Crystal; Symmetry; Theory; Result
Tl₂Te; C2/c, no. 15; r²SCAN+rVV10; "Tl 6s PDOS per atom integrated over occupied states 1.8; VBM-referenced center of mass of the occupied Tl 6s partial DOS -5.25 eV; Tl 6p PDOS per atom integrated over occupied states 1.2; Te 5s PDOS per atom integrated over occupied states 1.7; VBM-referenced center of mass of the occupied Te 5s partial DOS -10.64 eV; Te 5p PDOS per atom integrated over occupied states 4.3"
Ba₂SrNb₅O₁₅; P4/mbm, no. 127; r²SCAN; "Nb–O nearest-neighbor distance 1.96 Å; Sr–O nearest-neighbor distance 2.75 Å; Ba–O nearest-neighbor distance 2.79 Å"
Na2PaIrO6; C2/m; r²SCAN; "Ir–O nearest-neighbor distance 1.94 Å; Pa–O nearest-neighbor distance 2.15 Å; Na–O nearest-neighbor distance 2.41 Å"
Gd₅Y₃O₁₂; I2₁2₁2₁, no. 24; r²SCAN; magnetization M 0.35 Bohr magnetons per atom
TlPbRuCl6; P-31c; r²SCAN+rVV10; "average Bader volume of Tl 31.9 Å^3; average Bader volume of Pb 25.3 Å^3; average Bader volume of Ru 13.5 Å^3; average Bader volume of Cl 31.2 Å^3"
LaPt2SbAs; P4/nmm; r²SCAN; V/N 21.4 Å^3/atom
C₂₀H₂₈S₄; P-1, no. 2; r²SCAN+rVV10; energy separation between the two highest valence bands 1.53 eV
C₂₆H₃₂N₈O₆S₂; P-1, no. 2; r²SCAN+rVV10; V/N 9.9 Å^3/atom